Q: What does SCAN give for cubic VCl [Fm-3m] (remark: not the ground state)?
A: The net magnetization is 1.84 μB/atom.